First-principles data

## Zr2TiGa2 in Immm
r2SCAN results
average atomic basin volume of zirconium from Bader analysis: 17.6 Å3
average atomic basin volume of titanium from Bader analysis: 14.5 Å3
average atomic basin volume of gallium from Bader analysis: 22.9 Å3

## Sc3MoC4 in Immm
r2SCAN results
average atomic basin volume of scandium from Bader analysis: 9.7 Å3
average atomic basin volume of molybdenum from Bader analysis: 16.0 Å3
average atomic basin volume of carbon from Bader analysis: 12.6 Å3

## Ca3GaAlGe2 in Imm2
r2SCAN results
average atomic basin volume of calcium from Bader analysis: 15.4 Å3
average atomic basin volume of gallium from Bader analysis: 28.6 Å3
average atomic basin volume of aluminum from Bader analysis: 16.6 Å3
average atomic basin volume of germanium from Bader analysis: 39.5 Å3

## TiTa2O6 in C2/m
r²SCAN+U results
average atomic basin volume of titanium from Bader analysis: 8.9 Å3
average atomic basin volume of tantalum from Bader analysis: 9.4 Å3
average atomic basin volume of oxygen from Bader analysis: 12.9 Å3

## AuSbS3 in P21/c
r²SCAN+rVV10 results
average atomic basin volume of gold from Bader analysis: 19.5 Å3
average atomic basin volume of antimony from Bader analysis: 26.7 Å3
average atomic basin volume of sulfur from Bader analysis: 26.7 Å3

## Sr2MgTe3 in Pnma
r²SCAN+rVV10 results
average atomic basin volume of strontium from Bader analysis: 21.1 Å3
average atomic basin volume of magnesium from Bader analysis: 7.0 Å3
average atomic basin volume of tellurium from Bader analysis: 51.1 Å3

## KS2O3 in Cc
r2SCAN results
average atomic basin volume of potassium from Bader analysis: 20.4 Å3
average atomic basin volume of sulfur from Bader analysis: 16.0 Å3
average atomic basin volume of oxygen from Bader analysis: 18.2 Å3

## cobalt monophosphide in Cmc21
r2SCAN results
average atomic basin volume of cobalt from Bader analysis: 9.7 Å3
average atomic basin volume of phosphorus from Bader analysis: 13.6 Å3